Simulation summary

formula; system; functional; remark; isotropic ⁶⁹Ga hyperfine coupling a [MHz]; axial ⁶⁹Ga hyperfine coupling b (A∥ = a + 2b) [MHz]
GaN (gallium nitride); N-site Sb, charge +2, spin 1, about C1 symmetry, nucleus: Ga with 3 N at 1.91 Å and 1 Sb at 2.55 Å, 2.55 Å from the atom with the most spin; r2SCAN on HSE06 geometries; "the ground state is unsure; the isotropic part lacks core polarization; in a test radical the isotropic part was over 25% off the all-electron value"; -86.4; 12.5
β-gallium oxide; Ga-site Zn, charge 0, spin 1/2, on the Ga site with 4 O at a mean 1.84 Å, about Cs symmetry, nucleus: Ga with 6 O at 1.88 to 2.10 Å, 4.35 Å from the atom with the most spin, mean of 2 alike; HSE06; the isotropic part lacks core polarization; -3.38; 0.28